compound & system & method & remark & log10 of the pseudo-first-order Eyring rate constant per bond in s⁻¹ at 80 °C and 1 mol/L etchant \\
\hline
aqueous reaction in which H$_{2}$O$_{2}$ oxidizes GeH$_{3}$-H at its Ge–H bond & 3 additional explicit water molecules, 1 M etchant, single-step oxidation & LC-ωPBE-D3(BJ)/SMD//B3LYP-D4 & this method missed its lab check; the change with temperature is unreliable; B3LYP-D4 and ωB97M-V disagree, so the saddle may be misplaced; ωB97M-V's barriers for Ge and SiGe are far above those from measured etch rates & -16.9 \\